compound & symmetry & system & functional & remark & result \\
\hline
SnGe3Se8 & C2 & - & r²SCAN & - & directional harmonic mean hole mass ⟨1/m_h*⟩⁻¹ 0.528 m0; Hill shear modulus 11.46 GPa; VRH Young's modulus 28.46 GPa; ν_VRH 0.241; longitudinal wave speed c_L in a polycrystal 2.712 km/s; shear sound speed (polycrystalline) 1.584 km/s \\
triclinic ordered P₂Se₂.₇₅S₀.₂₅ & P1 & - & rev-vdW-DF2 & doubtful: it relaxed to a cell whose proportions differ from the given one's by over 8% & directional harmonic mean hole mass ⟨1/m_h*⟩⁻¹ 0.849 m0; alloy formation enthalpy from the P21/c parent compounds P₂S₃ and P₂Se₃ -2.359 meV/atom \\
Zn2GeO4 & R-3 & - & HSE & doubtful & directional harmonic mean hole mass ⟨1/m_h*⟩⁻¹ 3.591 m0 \\
LiBa4Bi3O12 & Im-3m & - & GGA-PBEsol & doubtful & directional harmonic mean hole mass ⟨1/m_h*⟩⁻¹ 1.117 m0 \\
MgZn4SeS4 & Cm & - & GGA-PBEsol & - & directional harmonic mean hole mass ⟨1/m_h*⟩⁻¹ 0.404 m0 \\
ScSeCl & Pmmn & - & EV93 & doubtful & directional harmonic mean hole mass ⟨1/m_h*⟩⁻¹ 0.607 m0 \\
trigonal LaSnSbO₆ & P-31m & - & GGA-PBEsol & - & directional harmonic mean hole mass ⟨1/m_h*⟩⁻¹ 2.356 m0 \\
tetragonal LiCu₂TaS₄ & P-42m & - & WC & doubtful & directional harmonic mean hole mass ⟨1/m_h*⟩⁻¹ 0.856 m0 \\
monoclinic SnTeS₄ & C2/m & two-dimensional (2D) nanosheet, 5-layer stack & r²SCAN+D3(BJ)-ATM+SOC & - & directional harmonic mean hole mass ⟨1/m_h*⟩⁻¹ 0.504 m0 \\
Pt2SSe2Te & P21 & - & HSE & doubtful & directional harmonic mean hole mass ⟨1/m_h*⟩⁻¹ 0.704 m0 \\
trigonal AlAsSiS & P3m1 & two-dimensional (2D) nanosheet, 3-layer stack & MS-PBEl & - & directional harmonic mean hole mass ⟨1/m_h*⟩⁻¹ 0.191 m0 \\
monoclinic Hf₂ZrSn₂S₁₀ & Cm & - & rVV10 & doubtful: the gap is so narrow that the bands may be inverted & directional harmonic mean hole mass ⟨1/m_h*⟩⁻¹ 0.595 m0 \\
monoclinic Ag₂HgGeS₃Te & Cm & - & r²SCAN+D3(BJ) & doubtful: the gap is so narrow that the bands may be inverted & directional harmonic mean hole mass ⟨1/m_h*⟩⁻¹ 0.689 m0 \\